First-principles data

CCSD(T)//ωB97X-D3(BJ) gives the gas-phase dissociative ionization e⁻ + PHCl → PH + Cl⁺ + 2 e⁻ (remark: not checked against measurements) a thermochemical threshold energy at 0 K of 16.13 eV.
PBE0-D3(BJ)//ωB97X-D3(BJ) predicts that the gas-phase dissociative electron attachment e⁻ + ZrCl3(OEt) → ZrCl3 + OEt⁻ (remark: not checked against measurements) has a thermochemical threshold energy at 0 K of 3.37 eV.
B2GP-PLYP-D3(BJ)//ωB97X-D3(BJ) gives the TeO + O⁻ channel of DEA to gaseous TeO2 (remark: not checked against measurements) a thermochemical threshold energy at 0 K of 2.39 eV.
B2GP-PLYP-D3(BJ)//ωB97X-D3(BJ) predicts that electron-impact cracking of NbH4 gas to NbH3⁺ + H + 2e⁻ (remark: not checked against measurements) has a thermochemical threshold energy at 0 K of 10.70 eV.
B2GP-PLYP-D3(BJ)//ωB97X-D3(BJ) predicts that the gas-phase dissociative ionization e⁻ + MeC≡CMe → CH3CCCH2 + H⁺ + 2 e⁻ (parent molecule: 2-butyne) (remark: this method's mean absolute error is over its lab check's limit) has a thermochemical threshold energy at 0 K of 17.36 eV.
PBE0-D3(BJ)//ωB97X-D3(BJ) gives electron-impact cracking of CoBr3 gas to CoBr2⁺ + Br + 2e⁻ (remark: not checked against measurements; a ground state's spin is unsure) a thermochemical threshold energy at 0 K of 11.44 eV.
CCSD(T)//ωB97X-D3(BJ) gives the gas-phase dissociative ionization e⁻ + CH2NHMe → MeN=CH2⁺ + H + 2 e⁻ (parent molecule: methylaminomethyl radical) (remark: not checked against measurements) a thermochemical threshold energy at 0 K of 10.53 eV.
ωB97M-V//ωB97X-D3(BJ) predicts that the gas-phase dissociative ionization e⁻ + ZnEt(SiMe3) → Zn(SiMe3)⁺ + C2H5 + 2 e⁻ (remark: not checked against measurements) has a thermochemical threshold energy at 0 K of 8.58 eV.
r²SCAN-D4//ωB97X-D3(BJ) gives dissociative ionization of gaseous CoCl2(NH3) into CoCl(NH3) + Cl⁺ + 2 e⁻ by electron impact (remark: not checked against measurements) a thermochemical threshold energy at 0 K of 16.67 eV.
r²SCAN-D4//ωB97X-D3(BJ) gives electron attachment to an isolated Cu(O2CH)2 molecule with dissociation into neutral Cu(O2CH) and the O2CH⁻ anion (remark: not checked against measurements) a thermochemical threshold energy at 0 K of 0.59 eV.
ωB97M-V//ωB97X-D3(BJ) predicts that dissociative ionization of gaseous PdBr2 into PdBr + Br⁺ + 2 e⁻ by electron impact (remark: not checked against measurements) has a thermochemical threshold energy at 0 K of 13.28 eV.
PBE0-D3(BJ)//ωB97X-D3(BJ) predicts that electron-impact cracking of PF5 gas to PF4⁺ + F + 2e⁻ (remark: not checked against measurements) has a thermochemical threshold energy at 0 K of 13.06 eV.